Simulation summary

Formula  System  Theory  Hirshfeld atomic charge of Ta [e]  Lowest F Hirshfeld atomic charge [e]  Hirshfeld charge of the most positive fluorine atom [e]  Hirshfeld partial charge on the N(CH(CH₃)₂)₂ ligand [e]  Ta Hirshfeld spin population  Lowest Hirshfeld spin population (Nα − Nβ) on one F atom
gaseous TaF4(NiPr2)⁻  doublet, anion of: (diisopropylamido)tetrafluorotantalum  ωB97X-D3(BJ)  0.63  -0.33  -0.30  -0.35  0.79  0.01